Simulation summary

formula & space group & case & method & remark & surface energy [J/m2] & measured \\
\hline
Sr2LaCu3O7 & Pmmm & (101) surface & r2SCAN meta-GGA & - & 0.91 & - \\
ordered HgGe₀.₅Si₀.₅P₂ & I-4 & (110)-oriented surface & r2SCAN meta-GGA & - & 0.83 & - \\
Re₂Ba₂O₉ & P4/nmm & (211)-oriented surface & DFT (PBEsol) & perhaps lowered by a distortion & 0.36 & - \\
NdGaO₃ (neodymium gallium oxide) & Pnma & (120)-oriented surface & r2SCAN meta-GGA & - & 1.44 & - \\
orthorhombic dicalcium silicide & - & (102)-oriented surface & r2SCAN meta-GGA & - & 0.84 & - \\
SnGa₃LiP₄ & P3m1 & (01-16)-oriented surface & r2SCAN+rVV10 & may be polar & 0.92 & - \\
Ti₃Bi₃O₁₁ & Pn-3 & (111)-oriented surface & DFT (PBEsol) & - & 0.81 & - \\
ordered BeGe₀.₅Si₀.₅N₂ & I-4 & (112)-oriented surface & r2SCAN meta-GGA & may be polar & 3.20 & - \\
V₄HfO₁₂ & Pbcn & (001)-oriented surface & r2SCAN meta-GGA & - & 0.44 & - \\
w-BN & P63mc & (21-30) surface & r2SCAN meta-GGA & - & 2.34 & - \\
PtNiS₂ & Pmmm & (100)-oriented surface, without spin polarization & r2SCAN meta-GGA & - & 0.88 & - \\
Cs2LuGaO4 & Cc & (130) surface & r2SCAN meta-GGA & - & 0.73 & - \\
B₂O₃ (boric oxide) & Aea2 & (100)-oriented surface & r2SCAN meta-GGA & - & 0.59 & B2O3 (phase not stated): mean surface energy 0.096 J/m² (solid) \\
ZnTi₄C₃ & P6₃/mmc & (0001)-oriented surface & r2SCAN meta-GGA & - & 1.78 & - \\
TiPdSn & P-4m2 & (001) surface & DFT (PBEsol) & may be polar & 1.69 & - \\
BeAc₂O₄ & P2₁/c & (100)-oriented surface & r2SCAN meta-GGA & - & 0.96 & - \\